DFT results

[PBEsol] Cu2TeSe [P3m1]: formation energy = -0.1 eV/atom
[LDA] ordered W₀.₅Mo₀.₅O₃ [#6], two-dimensional crystal, 2L (remark: doubtful): ionization potential = 8.0 eV
[PBEsol] IrO₂ [#136], P(O) defect, 1 out of 16: substitution energy = 2.4 eV
[PBE] NiPtSi₂ [#31], (100) slab, film 3.5 angstroms in thickness: density of states within about 0.2 eV of the Fermi level = 0.722 states/eV per atom
[MS2] Pt₃TiSSe₇ [#6], v(Se)⁰ defect (site 6 of 7), 24-atom simulation cell: density of states within about 0.4 eV of the Fermi level = 0.264 states/eV per atom
[LDA] C [#227], (111) slab, slab thickness 18.6 Å, H-passivated: theoretical band gap = 2.7 eV [measured: bulk C (diamond, Fd-3m): band gap = 5.5 eV (300 K)]
[PET-OMAD-S (machine-learned potential)] HfZr2AlC4 [Pmmm], neutral Zr-on-Hf antisite, 32-atom cell, from the pure elements: formation energy = 0.2 eV
[PBEsol] Sn₂Si₄C₅Ge [#6]: density of states within about 0.4 eV of the Fermi level = 0.100 states/eV per atom